Within r²SCAN, La6RuPd2 [P21/c] is found to have a ⟨V_Bader⟩(La) of 30.8 Å^3, a ⟨V_Bader⟩(Ru) of 29.1 Å^3 and a ⟨V_Bader⟩(Pd) of 33.9 Å^3.
Within r²SCAN, SrPd6Ag6 [Immm] is found to have a ⟨V_Bader⟩(Sr) of 18.1 Å^3, a ⟨V_Bader⟩(Pd) of 17.7 Å^3 and a ⟨V_Bader⟩(Ag) of 17.9 Å^3.
Within r2SCAN+U, Ca2MnScO6 [P21/c] is found to have a ⟨V_Bader⟩(Ca) of 11.4 Å^3, a ⟨V_Bader⟩(Mn) of 6.4 Å^3, a ⟨V_Bader⟩(Sc) of 8.0 Å^3 and a ⟨V_Bader⟩(O) of 12.8 Å^3.
NiH3IO6·6H2O [Pc] was studied in r2SCAN+rVV10, where its ⟨V_Bader⟩(Ni) equals 8.8 Å^3, its ⟨V_Bader⟩(H) equals 1.6 Å^3, its ⟨V_Bader⟩(I) equals 8.5 Å^3 and its ⟨V_Bader⟩(O) equals 15.5 Å^3.
Within r²SCAN, Ga1 Lu1 Pt1 [Pnma] is found to have a ⟨V_Bader⟩(Lu) of 14.2 Å^3, a ⟨V_Bader⟩(Pt) of 26.1 Å^3 and a ⟨V_Bader⟩(Ga) of 15.3 Å^3.
Within r²SCAN, CaAl2Ge2O8 [P-3] is found to have a ⟨V_Bader⟩(Ca) of 12.4 Å^3, a ⟨V_Bader⟩(Al) of 3.5 Å^3, a ⟨V_Bader⟩(Ge) of 7.8 Å^3 and a ⟨V_Bader⟩(O) of 17.1 Å^3.
C13H10BF2N3 [Cc] was studied in r2SCAN+rVV10, where its ⟨V_Bader⟩(C) equals 10.6 Å^3, its ⟨V_Bader⟩(H) equals 6.0 Å^3, its ⟨V_Bader⟩(B) equals 1.2 Å^3, its ⟨V_Bader⟩(N) equals 12.4 Å^3 and its ⟨V_Bader⟩(F) equals 16.6 Å^3.
Ag1 Cu1 Sb2 Sr1 [I-4m2] was studied in r2SCAN+rVV10, where its ⟨V_Bader⟩(Sr) equals 20.5 Å^3, its ⟨V_Bader⟩(Cu) equals 17.3 Å^3, its ⟨V_Bader⟩(Ag) equals 21.7 Å^3 and its ⟨V_Bader⟩(Sb) equals 31.5 Å^3.
Within r²SCAN, F7 Sn1 Tl1 [P2_1/c] is found to have a ⟨V_Bader⟩(Tl) of 13.6 Å^3, a ⟨V_Bader⟩(Sn) of 9.2 Å^3 and a ⟨V_Bader⟩(F) of 14.3 Å^3.
Within r2SCAN+rVV10, K3Y2NpTe6 [C2/m] is found to have a ⟨V_Bader⟩(K) of 22.3 Å^3, a ⟨V_Bader⟩(Y) of 16.7 Å^3, a ⟨V_Bader⟩(Np) of 23.9 Å^3 and a ⟨V_Bader⟩(Te) of 50.5 Å^3.
Within r²SCAN, Gd3Zn11 [Immm] is found to have a ⟨V_Bader⟩(Gd) of 18.3 Å^3 and a ⟨V_Bader⟩(Zn) of 17.5 Å^3.
Br1 O1 Pu1 [P4/nmm] was studied in r2SCAN+U, where its ⟨V_Bader⟩(Pu) equals 19.6 Å^3, its ⟨V_Bader⟩(O) equals 12.0 Å^3 and its ⟨V_Bader⟩(Br) equals 34.4 Å^3.
Ga8 Pt3 Sr3 [C2/m] was studied in r²SCAN, where its ⟨V_Bader⟩(Sr) equals 17.3 Å^3, its ⟨V_Bader⟩(Pt) equals 26.2 Å^3 and its ⟨V_Bader⟩(Ga) equals 18.1 Å^3.
ordered Ta0.4Nb0.6 [C2/m] was studied in r²SCAN, where its ⟨V_Bader⟩(Ta) equals 18.9 Å^3 and its ⟨V_Bader⟩(Nb) equals 17.4 Å^3.
Al1 Au1 Pd1 Pt1 [P4mm] was studied in r²SCAN, where its ⟨V_Bader⟩(Pd) equals 18.1 Å^3, its ⟨V_Bader⟩(Pt) equals 20.2 Å^3, its ⟨V_Bader⟩(Au) equals 17.8 Å^3 and its ⟨V_Bader⟩(Al) equals 4.8 Å^3.
Within r²SCAN, C2 Cr1 Sc1 [P6_3/mmc] is found to have a ⟨V_Bader⟩(Sc) of 9.5 Å^3, a ⟨V_Bader⟩(Cr) of 9.3 Å^3 and a ⟨V_Bader⟩(C) of 11.4 Å^3.
Cd1 Ge2 Yb2 [P4/mbm] was studied in r²SCAN, where its ⟨V_Bader⟩(Yb) equals 17.1 Å^3, its ⟨V_Bader⟩(Cd) equals 26.3 Å^3 and its ⟨V_Bader⟩(Ge) equals 25.9 Å^3.
Within r²SCAN, Co1 Ni9 Ti2 [P4/mmm] is found to have a ⟨V_Bader⟩(Ti) of 8.8 Å^3, a ⟨V_Bader⟩(Co) of 10.5 Å^3 and a ⟨V_Bader⟩(Ni) of 11.8 Å^3.
Within r²SCAN, GdCuSi [P63/mmc] is found to have a ⟨V_Bader⟩(Gd) of 17.6 Å^3, a ⟨V_Bader⟩(Cu) of 17.1 Å^3 and a ⟨V_Bader⟩(Si) of 22.6 Å^3.
Al9 Mg2 Rh3 [C2/c] was studied in r²SCAN, where its ⟨V_Bader⟩(Mg) equals 6.3 Å^3, its ⟨V_Bader⟩(Rh) equals 37.0 Å^3 and its ⟨V_Bader⟩(Al) equals 11.1 Å^3.
Within r2SCAN+U, Cr1 F6 Fe1 Tl2 [I4/mmm] is found to have a ⟨V_Bader⟩(Tl) of 25.7 Å^3, a ⟨V_Bader⟩(Fe) of 9.4 Å^3, a ⟨V_Bader⟩(Cr) of 10.4 Å^3 and a ⟨V_Bader⟩(F) of 13.3 Å^3.
Within r2SCAN+rVV10, Rb2CdNp2Se6 [C2/m] is found to have a ⟨V_Bader⟩(Rb) of 29.2 Å^3, a ⟨V_Bader⟩(Cd) of 18.7 Å^3, a ⟨V_Bader⟩(Np) of 20.3 Å^3 and a ⟨V_Bader⟩(Se) of 37.3 Å^3.
Nb1 Ni1 Ta1 [Ima2] was studied in r²SCAN, where its ⟨V_Bader⟩(Ta) equals 16.8 Å^3, its ⟨V_Bader⟩(Nb) equals 15.5 Å^3 and its ⟨V_Bader⟩(Ni) equals 14.3 Å^3.
Within r2SCAN+rVV10, Rb2 S5 [P2_12_12_1] is found to have a ⟨V_Bader⟩(Rb) of 26.8 Å^3 and a ⟨V_Bader⟩(S) of 28.1 Å^3.